Calculated properties

scheelite-type ScVO4 [I41/a], (001) surface, 10.5 Å film | PBEsol | electron affinity χ 5.3 eV